Calculated properties

B19 WIr [Pmma], (110) surface plane, slab thickness = 8.2 Å by PBEsol → surface energy 3.7 J/m2
CaMg<sub>2</sub>S<sub>3</sub> [Immm] by SCAN+rVV10 → calculated smallest direct gap 3.812 eV
Fe2Ir [C2/m], (110) surface, 10.5 Å film by HSE06 → net magnetic moment 2.4 μB/atom
eta-carbide-type Ti<sub>3</sub>Cu<sub>3</sub>O, Bi<sub>Ti</sub> center, 1 out of 12 by PBEsol → substitution energy 2.2 eV
Fe<sub>6</sub>Co<sub>2</sub>N, (101) film, ~8 Å thick, indexed on the ordered crystal's axes, outermost Co replaced by Ni by r2SCAN → density of states within about 0.2 eV of the Fermi level 0.566 states/eV per atom, spin polarisation near the Fermi level -51.19 %, largest spin moment on one atom 2.933 μB
CaPb3Zr4O12 [P1], neutral Zr vacancy (site 3 of 4), 40-atom cell, from the pure elements by SCAN+rVV10 (remark: doubtful: it includes the strain energy of another functional's geometry) → formation energy 13.7 eV
NaBGeO<sub>4</sub> [I-4] by r2SCAN → volume 11 Å³/atom
CaNiCN [P4/nmm], (100) surface plane, slab thickness = 5.1 Å by r2SCAN+rVV10 → surface energy 1.8 J/m2
PtSSe [Cm], I substituting for Se (site 3 of 4), 25% I by rVV10 → density of states within about 0.4 eV of the Fermi level 0.355 states/eV per atom
Na2H6PtO6 [P-3] by rVV10 → formation energy -1.2 eV/atom
W<sub>2</sub>IrRh [I4/mmm], (100) surface plane, slab thickness = 9.7 Å by HSE06 → work function 4.6 eV
V<sub>4</sub>InGaC<sub>2</sub> [P-6m2] by PET-OMat-S (machine-learned potential) (remark: without LO-TO splitting) → highest zone-center phonon frequency 679 cm-1
Sc3Se2S [Immm] by HSE06 (remark: doubtful: it includes the strain energy of another functional's geometry) → formation energy -1.9 eV/atom
CsGdCdSe<sub>3</sub> [Cmcm], V<sub>Cd</sub><sup>×</sup> center, 36-atom supercell by r2SCAN (remark: doubtful: the run may have ended in a false, metastable or unconverged electronic or spin state) → net spin moment of the cell 44 μB
SrY<sub>2</sub>Sn<sub>9</sub> [P4/mmm] by rev-vdW-DF2 → density of states within about 0.4 eV of the Fermi level 0.488 states/eV per atom
Lu<sub>4</sub>Hf<sub>3</sub>O<sub>12</sub> [P-1] by r2SCAN+D3(BJ)-ATM → formation energy -3.9 eV/atom
SrAu2SiSe4 [I222], (010) surface, 15.4 Å film by HISS → calculated smallest direct gap 2.412 eV
Ca4Al6O13 [I-43m], Mo substituting for Ca, 1 in 8 by PBEsol → calculated widest gap near the Fermi level 2.025 eV, calculated gap between filled and empty levels 0.591 eV
RuNi4Ga5 [P4/mmm], (110) surface, 6.2 Å film by HSE06 → work function 4.8 eV
Re<sub>2</sub>SSe<sub>3</sub> [P-1], P<sub>Se</sub> center (site 2 of 3), 1 out of 18 by rev-vdW-DF2 (remark: doubtful: it includes the strain energy of another functional's geometry) → substitution energy 1.1 eV
YSc<sub>4</sub>Pd<sub>5</sub> [P4/mmm], (110) surface plane, slab thickness = 9.4 Å by HISS → calculated band gap 0.0 eV
Mg<sub>3</sub>HfTi<sub>2</sub>Pd<sub>6</sub> [Cmmm] by MACE-MPA-0 (machine-learned potential) → bulk modulus 85 GPa
HfZrTi<sub>2</sub>Fe<sub>4</sub>Ir<sub>4</sub>Ga<sub>4</sub> [I-42m] by vdW-DF-cx → density of states within about 0.4 eV of the Fermi level 0.362 states/eV per atom
PdNi2Sn4 [R-3m] by r2SCAN → lattice constant a 4.153 Å, lattice constant c 26.81 Å
RuPt<sub>5</sub> [Amm2] by SevenNet-0 (machine-learned potential) → volume 15 Å³/atom
FeCo<sub>3</sub>Ni<sub>3</sub> [R3m] by MACE-MPA-0 (machine-learned potential) → bulk modulus 192 GPa
Ni2InTe [Pbcm], (010) surface, 10.2 Å film by HSE06 (remark: doubtful: it includes the strain energy of another functional's geometry) → surface energy 0.8 J/m2
TiCu<sub>3</sub>S<sub>4</sub> [I-42m], V<sub>S</sub><sup>×</sup> center, 32-atom supercell by r2SCAN → mean outward shift of the defect site's first shell of neighbours 0.594 Å, largest shift of a host atom 1.040 Å
Li<sub>2</sub>TlICl<sub>2</sub> [I-42m] by r2SCAN+rVV10 → hole mass (harmonic mean over directions) 1.147 m_e, energy of mixing from Li2TlI3 and Li2TlCl3 in the P-4m2 structure 2.323 meV/atom
HfPt<sub>4</sub>In [P2<sub>1</sub>/m], Ar<sub>i</sub><sup>×</sup> center, 24-atom supercell, referenced to the pure elements by r2SCAN+SOC (remark: doubtful: it includes the strain energy of another functional's geometry) → formation energy 5.9 eV
SnGe<sub>9</sub>Si<sub>6</sub> [R3m] by r2SCAN → lattice constant a 3.988 Å, lattice constant c 78.15 Å
Hf<sub>3</sub>Cu [P4/mmm] by rev-vdW-DF2 → density of states within about 0.2 eV of the Fermi level 0.839 states/eV per atom, mean Fermi velocity 2.678 10⁵ m/s